We ran HSE06 hybrid DFT on a Pd(Zn) center in wurtzite zinc oxide (charge -1, spin 1/2, about Cs symmetry, nucleus: Zn with 4 O at 1.95 to 1.98 Å, 2.96 Å from the atom with the most spin, mean of 2 alike) (remark: the isotropic part lacks core polarization) and found that its principal component of A(⁶⁷Zn) with the smallest absolute value is -5.25 MHz, its intermediate-magnitude principal value of the ⁶⁷Zn hyperfine tensor is -5.71 MHz and its ⁶⁷Zn principal hyperfine coupling constant (largest in magnitude) is -7.25 MHz.